{"formula": "OH-terminated anatase TiO₂(001) (4.7 terminal OH nm⁻²)", "case": "C atom (in C2H8N, which has no bond to the surface; bonded to 3 H and N; one of 2 alike) of reacted HNMe2 (turned into C2H8N (with H from the slab, with no bond to the surface)), at a coverage of 0.78/nm²", "xc": "HSE06 ΔSCF on r2SCAN+rVV10 geometries", "remark": "the real surface's full reconstruction is left out; other products may be lower", "C 1s BE (vs. E_vac of the adsorbate-free surface, one-point calibration to experiment) [eV]": 292.54}
{"formula": "bare diamond(100), with symmetric dimers (2×1)", "case": "C atom (in C5H7O2; bonded to 3 H and C; one of 2 alike) of reacted acetylacetone (enol) (split into C5H7O2 (on C) and H (on C)), at a coverage of 0.99/nm²", "xc": "PBEsol ΔSCF on r2SCAN+rVV10 geometries", "remark": "other products may be lower", "C 1s BE (vs. E_vac of the adsorbate-free surface, one-point calibration to experiment) [eV]": 290.09, "C 1s chemical shift referenced to the substrate's own C 1s line [eV]": -0.97}
{"formula": "hydroxylated (1̄11) surface of monoclinic ZrO₂ with 4.5 bridging OH groups per nm²", "case": "C atom (in C16H41HfN4; bonded to 3 H and C; one of 8 alike) of reacted Hf(NEt2)4 (turned into C16H41HfN4 (with H from the slab, on O)), at a coverage of 0.56/nm²", "xc": "r2SCAN ΔSCF on r2SCAN+rVV10 geometries", "remark": "its lab check passed, but had no case like this; other products may be lower", "C 1s BE (vs. E_vac of the adsorbate-free surface, one-point calibration to experiment) [eV]": 289.66}
{"formula": "bare MgO(100)", "case": "C atom (bonded to O and Mo, and to O of the surface) of intact adsorbed Mo(CO)6, coverage 0.71 per nm²", "xc": "PBEsol ΔSCF on r2SCAN+rVV10 geometries", "remark": "its lab check passed, but had no case like this; a bond of the surface opens; less sure, as electrons probably drifted into a level that the hole pulls down", "C 1s BE (vs. E_vac of the adsorbate-free surface, one-point calibration to experiment) [eV]": 291.48}
{"formula": "bare Mo(110)", "case": "C atom (bonded to 2 H and 2 C) of intact adsorbed CpH, coverage 0.89 per nm²", "xc": "PBEsol ΔSCF on r2SCAN+rVV10 geometries", "remark": "its lab check passed, but had no case like this", "C 1s core-level binding energy relative to EF (calibrated against one experimental peak) [eV]": 284.88}
{"formula": "half-monolayer (2×1) phase of O in triply coordinated sites on W(110)", "case": "C atom (in C6H18HfN3; bonded to 3 H and N; one of 6 alike) of the adsorbed product of the step Hf(NMe2)4 → Hf(NMe2)3* + NMe2*, at a coverage of 0.88/nm²", "xc": "PBEsol ΔSCF on r2SCAN+rVV10 geometries", "remark": "its lab check passed, but had no case like this; the product may have lower forms", "C 1s core-level binding energy relative to EF (calibrated against one experimental peak) [eV]": 285.26}
{"formula": "(OH + H)/Ge(100)-(2×1) (one pair per dimer, all OH on one side of the row)", "case": "C atom (in C8H25HfN4; bonded to 3 H and N; C-N 1.45 Å; one of 4 alike) of reacted Hf(NMe2)4 (turned into C8H26HfN4O (with H2O from the slab, on Ge and O)), at a coverage of 0.78/nm²", "xc": "r2SCAN ΔSCF on r2SCAN+rVV10 geometries", "remark": "its lab check passed, but had no case like this; other products may be lower", "C 1s BE (vs. E_vac of the adsorbate-free surface, one-point calibration to experiment) [eV]": 289.76}
{"formula": "Ir(111)-(2×2) with 0.25 ML of O in fcc sites", "case": "C atom (bonded to 3 H and O; one of 4 alike) of intact adsorbed Ti(OMe)4, at a coverage of 0.98/nm²", "xc": "RPBE ΔSCF on r2SCAN+rVV10 geometries", "remark": "its lab check passed, but had no case like this; a bond of the surface opens", "C 1s core-level binding energy relative to EF (calibrated against one experimental peak) [eV]": 285.30}
{"formula": "(010)-oriented β-Ga₂O₃ with a hydroxylated surface (terminal OH: 5.8 × 10¹⁴ cm⁻², bridging OH: 5.8 × 10¹⁴ cm⁻²)", "case": "C atom (in C2H6Al; bonded to 3 H and Al; C-Al 1.99 Å) of the adsorbed product of the step O-H* + AlMe3 → O-AlMe2* + CH4, at a coverage of 0.73/nm²", "xc": "r2SCAN ΔSCF on r2SCAN+rVV10 geometries", "remark": "its lab check passed, but had no case like this; the product may have lower forms", "C 1s BE (vs. E_vac of the adsorbate-free surface, one-point calibration to experiment) [eV]": 287.91}
{"formula": "clean (111)-oriented Cu₂O surface", "case": "C atom (in C4H10Al; bonded to 3 H and C, and to Cu of the surface; one of 2 alike) of reacted AlEt3 (split into C4H10Al (on Cu and O) and C2H5O (with O from the slab, with no bond to the surface)), at a coverage of 0.81/nm²", "xc": "PBEsol ΔSCF on r2SCAN+rVV10 geometries", "remark": "its lab check passed, but had no case like this; another termination may be more stable; the surface is metastable, as it has a lower form; other products may be lower", "C 1s BE (vs. E_vac of the adsorbate-free surface, one-point calibration to experiment) [eV]": 290.25}
{"formula": "bare (0001)-oriented β-Si₃N₄ surface", "case": "C atom (bonded to 2 F and C, and to Si of the surface) of intact adsorbed hexafluorobutadiene, at a coverage of 0.67/nm²", "xc": "HSE06 ΔSCF on r2SCAN+rVV10 geometries", "remark": "its lab check passed, but had no case like this; the surface is metastable, as it has a lower form; at best metastable, as a reacted form is lower", "C 1s BE (vs. E_vac of the adsorbate-free surface, one-point calibration to experiment) [eV]": 294.41}
{"formula": "SiO₂(101) (α-cristobalite, single SiOH: 4.9 nm⁻²)", "case": "C atom (in C3H9ClSbSeSi; bonded to 3 H and Si; one of 3 alike) of the adsorbed product of the step O-SbCl2* + Se(SiMe3)2 → O-SbCl(Se(SiMe3))* + SiMe3Cl (earlier: SbCl3 binds at O-H and loses Cl as HCl), at a coverage of 0.61/nm²", "xc": "PBEsol ΔSCF on r2SCAN+rVV10 geometries", "remark": "its lab check passed, but had no case like this; the product may have lower forms; less sure, as electrons probably drifted into a level that the hole pulls down", "C 1s BE (vs. E_vac of the adsorbate-free surface, one-point calibration to experiment) [eV]": 289.53}
{"formula": "pristine aluminum (111) substrate", "case": "C atom (bonded to 3 H and N; one of 6 alike) of intact adsorbed ZrCp(NMe2)3, at a coverage of 0.91/nm²", "xc": "PBEsol ΔSCF on r2SCAN+rVV10 geometries", "remark": "its lab check passed, but had no case like this; partly dissociated, with a bond stretched by over 18%; the hole is probably overscreened in this small cell", "C 1s core-level binding energy relative to EF (calibrated against one experimental peak) [eV]": 285.72}
{"formula": "hydroxylated wz-ZnO(0001) (5.6 μ-OH nm⁻²)", "case": "C atom (in C6H15InN; bonded to 3 H and In) of the adsorbed product of the step O-H* + InMe2(dmp) → O-InMe(dmp)* + CH4 (dmp = 3-dimethylaminopropyl), at a coverage of 0.92/nm²", "xc": "r2SCAN ΔSCF on r2SCAN+rVV10 geometries", "remark": "its lab check passed, but had no case like this; the slab has an unscreened polarization field; the slab's own field lowers the top's lines by roughly 0.2 eV against the substrate's; the product may have lower forms", "C 1s BE (vs. E_vac of the adsorbate-free surface, one-point calibration to experiment) [eV]": 287.20}
{"formula": "Cl-capped Si(111) with Cl bonded 1:1 to the top-layer Si atoms", "case": "C atom (in C4H10AlO; bonded to H, O and 2 C) of reacted AlMe2(OiPr) (split into C4H10AlClO (with Cl from the slab, with no bond to the surface) and CH3 (on Si)), at a coverage of 0.87/nm²", "xc": "r2SCAN ΔSCF on r2SCAN+rVV10 geometries", "remark": "its lab check passed, but had no case like this; other products may be lower", "C 1s BE (vs. E_vac of the adsorbate-free surface, one-point calibration to experiment) [eV]": 291.18}
{"formula": "clean (100)-oriented TiN surface", "case": "C atom (in C11H10Co2O5; bonded to 2 C and 2 Co) of the adsorbed product of the step CCTBA → CO* + C11H10Co2O5* (CCTBA dissociates at its Co-C bond), at a coverage of 0.86/nm²", "xc": "RPBE ΔSCF on r2SCAN+rVV10 geometries", "remark": "its lab check passed, but had no case like this; the product may have lower forms; a charge-transfer final state, so the main line may lie higher", "C 1s core-level binding energy relative to EF (calibrated against one experimental peak) [eV]": 284.33}
{"formula": "pristine copper (111) substrate", "case": "C atom (bonded to 3 H and N; one of 6 alike) of intact adsorbed P(NMe2)3, at a coverage of 1.14/nm²", "xc": "PBEsol ΔSCF on r2SCAN+rVV10 geometries", "remark": "its lab check passed, but had no case like this; the hole is probably overscreened in this small cell", "C 1s core-level binding energy relative to EF (calibrated against one experimental peak) [eV]": 285.55}
{"formula": "amorphous HfO₂ with a surface OH density of 6.7 nm⁻²", "case": "C atom (in C4H10O3P; bonded to 2 H, C and P) of reacted BuPO3H2 (split into C4H10O3P (on Hf) and H (on O)), at a coverage of 0.42/nm²", "xc": "r2SCAN ΔSCF on r2SCAN+rVV10 geometries", "remark": "its lab check passed, but had no case like this; one small patch, and a learned potential made the glass; other products may be lower", "C 1s BE (vs. E_vac of the adsorbate-free surface, one-point calibration to experiment) [eV]": 289.47}
{"formula": "Ru(0001), with a full layer of H in fcc hollows", "case": "C atom (in a molecule with no bond to the surface; bonded to 2 H, N and C; one of 2 alike) of intact adsorbed trimethyl(pyrrolidino)silane, coverage 0.99 per nm²", "xc": "PBEsol ΔSCF on r2SCAN+rVV10 geometries", "remark": "its lab check passed, but had no case like this; the hole is probably overscreened in this small cell", "C 1s core-level binding energy relative to EF (calibrated against one experimental peak) [eV]": 285.00}
{"formula": "pristine platinum (111) substrate", "case": "C atom (in C5H5Co; bonded to H, 2 C and Co; one of 5 alike) of the adsorbed product of the step Co(C5H5)(CO)* → Co(C5H5)* + CO* (earlier: CoCp(CO)2 dissociates at its bond to CO), at a coverage of 0.94/nm²", "xc": "PBEsol ΔSCF on r2SCAN+rVV10 geometries", "remark": "its lab check passed, but had no case like this; the program warned about the relaxation's electronic state; the product may have lower forms", "C 1s core-level binding energy relative to EF (calibrated against one experimental peak) [eV]": 283.98}
{"formula": "clean (101̄0)-oriented GaN surface", "case": "C atom (bonded to H, 2 C and Ru; C-C 1.42 to 1.52 Å, C-Ru 2.23 Å; one of 2 alike) of intact adsorbed RuCp2, at a coverage of 1.01/nm²", "xc": "PBEsol ΔSCF on r2SCAN+rVV10 geometries", "remark": "its lab check passed, but had no case like this; partly dissociated, with a bond stretched by over 18%", "C 1s BE (vs. E_vac of the adsorbate-free surface, one-point calibration to experiment) [eV]": 289.02}
{"formula": "hydroxylated bixbyite In₂O₃(111) surface with 3.4 bridging OH groups per nm²", "case": "C atom (in CHO2; bonded to H and 2 O) of the adsorbed product of the step OH* + HCOOH → O2CH* + H2O, at a coverage of 0.56/nm²", "xc": "r2SCAN ΔSCF on r2SCAN+rVV10 geometries", "remark": "the product may have lower forms; less sure, as electrons probably drifted into a level that the hole pulls down", "C 1s BE (vs. E_vac of the adsorbate-free surface, one-point calibration to experiment) [eV]": 292.99}
{"formula": "hydroxylated α-Al₂O₃(0001) termination with 15.3 μ-OH/nm²", "case": "C atom (in a molecule with no bond to the surface; bonded to 3 H and Hf) of intact adsorbed Hf(MeCp)2Me(OMe), at a coverage of 0.73/nm²", "xc": "PBEsol ΔSCF on r2SCAN+rVV10 geometries", "remark": "its lab check passed, but had no case like this", "C 1s BE (vs. E_vac of the adsorbate-free surface, one-point calibration to experiment) [eV]": 287.73}
{"formula": "a-Si₂N₂O with 1.7 NH₂/nm², 3.4 OH/nm² and 3.4 NH/nm²", "case": "C atom (bonded to 3 H and Al; one of 3 alike) of intact adsorbed AlMe3, at a coverage of 0.85/nm²", "xc": "HSE06 ΔSCF on r2SCAN+rVV10 geometries", "remark": "its lab check passed, but had no case like this; one small patch, and a learned potential made the glass; the surface is metastable, as it has a lower form", "C 1s BE (vs. E_vac of the adsorbate-free surface, one-point calibration to experiment) [eV]": 287.89}